We ran ωB97M-V/SMD//B3LYP-D4 on Ge–Si bond oxidation in GeF3-SiH3 (SiGe cluster model) by aqueous H2O2 (3 further explicit waters, etchant at 1 mol/L, multistep oxidation) (remark: this method missed its lab check) and found that its Gibbs energy of the reactant complex relative to the separated reactants (25 °C) is 21.0 kJ/mol, its Gibbs energy of the intermediate relative to the separated reactants (with the bond broken and nothing in its place, 25 °C) is -54.8 kJ/mol, its Gibbs energy of the second transition state relative to the separated reactants (Ge-O forms, O-O breaks and H transfer, 25 °C) is 12.2 kJ/mol and its Gibbs energy of the product complex relative to the separated reactants (25 °C) is -446.6 kJ/mol.
When Si-O scission by OH⁻(aq) in SiF3-OSi(CH3)3 (silylated oxide/low-k cluster model) (3 further explicit waters, etchant at 1 mol/L, associative path) is calculated with r2SCAN-D4/SMD//B3LYP-D4 (remark: this method missed its lab check), the Gibbs energy of the reactant complex relative to the separated reactants (25 °C) is 31.1 kJ/mol, the Gibbs energy of the first intermediate relative to the separated reactants (adduct, 25 °C) is -58.9 kJ/mol, the Gibbs energy of the second transition state relative to the separated reactants (Si-O forms, 25 °C) is -23.2 kJ/mol, the Gibbs energy of the second intermediate relative to the separated reactants (adduct, 25 °C) is -25.7 kJ/mol, the Gibbs energy of the third transition state relative to the separated reactants (2 H transfers, 25 °C) is 2.8 kJ/mol and the Gibbs energy of the third intermediate relative to the separated reactants (adduct, 25 °C) is -12.1 kJ/mol.
We ran r2SCAN-D4/SMD//B3LYP-D4 on the reaction of HF2⁻(aq) with the low-k SiOCH model cluster Si(OH)3-CH3 that cleaves the Si–C bond (3 further explicit waters, etchant at 1 mol/L, associative path) (remark: this method missed its lab check) and found that its Gibbs energy of the reactant complex relative to the separated reactants (25 °C) is 3.2 kJ/mol, its Gibbs energy of the first transition state relative to the separated reactants (Si-F forms, 25 °C) is 66.2 kJ/mol, its Gibbs energy of the intermediate relative to the separated reactants (adduct, 25 °C) is 34.9 kJ/mol, its Gibbs energy of the second transition state relative to the separated reactants (Si-C breaks and H transfer, 25 °C) is 139.2 kJ/mol and its Gibbs energy of the product complex relative to the separated reactants (25 °C) is -104.7 kJ/mol.
We ran ωB97M-V/SMD//B3LYP-D4 on the aqueous cleavage of the Si-O bond of Si(OH)2-O in the ring Si(OH)2O(SiH2O)2 (a cluster model of strained SiO2) by HF (3 further explicit waters, etchant at 1 mol/L, associative path) (remark: this method missed its lab check) and found that its Gibbs energy of the reactant complex relative to the separated reactants (25 °C) is 20.1 kJ/mol, its Gibbs energy of the first transition state relative to the separated reactants (Si-F forms and 2 H transfers, 25 °C) is 52.4 kJ/mol, its Gibbs energy of the intermediate relative to the separated reactants (adduct, 25 °C) is 48.0 kJ/mol and its Gibbs energy of the product complex relative to the separated reactants (25 °C) is -1.5 kJ/mol.
We ran PBE0-D3(BJ)/SMD//B3LYP-D4 on the Si–O bond-breaking step in the wet etching of SiO2 (modeled by the SiF3-OSi(OH)3 cluster) by aqueous HF with H3PO4 (3 further explicit waters, etchant at 1 mol/L, its parts already together, associative path) (remark: this method missed its lab check) and found that its Gibbs energy of the reactant complex relative to the separated reactants (25 °C) is 19.3 kJ/mol, its Gibbs energy of the first transition state relative to the separated reactants (Si-F forms and H transfer, 25 °C) is 28.0 kJ/mol, its Gibbs energy of the first intermediate relative to the separated reactants (adduct, 25 °C) is 2.1 kJ/mol, its Gibbs energy of the second transition state relative to the separated reactants (Si-O forms, 25 °C) is 32.9 kJ/mol, its Gibbs energy of the second intermediate relative to the separated reactants (adduct, 25 °C) is 20.0 kJ/mol and its Gibbs energy of the third intermediate relative to the separated reactants (adduct, 25 °C) is 19.9 kJ/mol.
When Si–H bond cleavage in Si(OH)F2-H by HF in aqueous solution (3 further explicit waters, etchant at 1 mol/L, associative path) is calculated with LC-ωPBE-D3(BJ)/SMD//B3LYP-D4 (remark: this method missed its lab check), the Gibbs energy of the reactant complex relative to the separated reactants (25 °C) is 19.9 kJ/mol, the Gibbs energy of the first transition state relative to the separated reactants (Si-F forms and H transfer, 25 °C) is 33.1 kJ/mol, the Gibbs energy of the intermediate relative to the separated reactants (adduct, 25 °C) is 16.1 kJ/mol, the Gibbs energy of the second transition state relative to the separated reactants (Si-H breaks and 2 H transfers, 25 °C) is 66.0 kJ/mol and the Gibbs energy of the product complex relative to the separated reactants (25 °C) is -63.3 kJ/mol.
When the breaking of the Ge-Si bond in a cluster model of SiGe, Ge(SiH3)(OH)2-SiH3, on reaction with HCl in the aqueous phase (3 further explicit waters, etchant at 1 mol/L, its parts already together, direct path with no adduct) is calculated with LC-ωPBE-D3(BJ)/SMD//B3LYP-D4 (remark: this method missed its lab check), the Gibbs energy of the reactant complex relative to the separated reactants (25 °C) is 8.1 kJ/mol, the Gibbs energy of the first transition state relative to the separated reactants (Ge-Cl forms and Ge-Si breaks, 25 °C) is 154.5 kJ/mol, the Gibbs energy of the intermediate relative to the separated reactants (with the bond broken and a new group on the center, 25 °C) is 150.5 kJ/mol and the Gibbs energy of the product complex relative to the separated reactants (25 °C) is -23.8 kJ/mol.
When the aqueous-phase oxidation by the HO2⁻ anion of the Si-Si bond in Si(OH)2-Si on a silicon (100) surface modeled by an edge of a ten-atom silicon cage with H termination (3 further explicit waters, etchant at 1 mol/L, multistep oxidation) is calculated with LC-ωPBE-D3(BJ)/SMD//B3LYP-D4 (remark: this method missed its lab check), the Gibbs energy of the reactant complex relative to the separated reactants (25 °C) is -15.1 kJ/mol, the Gibbs energy of the first transition state relative to the separated reactants (Si-O forms, 25 °C) is 23.3 kJ/mol, the Gibbs energy of the intermediate relative to the separated reactants (adduct, 25 °C) is 8.4 kJ/mol, the Gibbs energy of the second transition state relative to the separated reactants (Si-O forms, Si-Si breaks, O-O breaks and H transfer, 25 °C) is 33.9 kJ/mol and the Gibbs energy of the product complex relative to the separated reactants (25 °C) is -523.0 kJ/mol.